* Na4CuAgSb2 in Pmma: HSE06 hybrid DFT calculated least direct gap 1.01 eV, calculated band gap with spin-orbit coupling 0.98 eV
* BaLa12Mn3Al4S28 in P3, (01-11) surface: r2SCAN meta-GGA surface energy 0.6 J/m²
* BaLaMgAsO6 in F-43m: HSE06 hybrid DFT calculated least direct gap 4.67 eV, calculated band gap with spin-orbit coupling 4.66 eV
* BaRh4Ir4Ga6Bi2 in P4/mmm: r2SCAN meta-GGA bulk modulus 108 GPa